Calculated properties

compound & system & functional & remark & result \\
\hline
monoclinic (P21/c) ZrO2 with Ge on 6.25% of the cation sites, with the dopants filling adjacent cation planes in turn, normal to the polar phase's c axis & stress-free, Zr30Ge2O64 cell & r²SCAN+rVV10 & - & mean Born charge of germanium 4.45 e; mean Born charge of zirconium 5.29 e; mean Born charge of oxygen -2.62 e \\
tetragonal (P42/nmc) Hf0.5Zr0.5O2 with Ge on 6.25% of the cation sites & clamped to the polar phase's (111) plane at -1% biaxial strain, in its own lowest orientation, one quasi-random Hf15Zr15Ge2O64 cell & r²SCAN+rVV10 & the tetragonal cell is distorted, and is tetragonal only on average & mean Born charge of germanium 3.96 e; mean Born charge of hafnium 5.24 e; mean Born charge of zirconium 5.32 e; mean Born charge of oxygen -2.60 e \\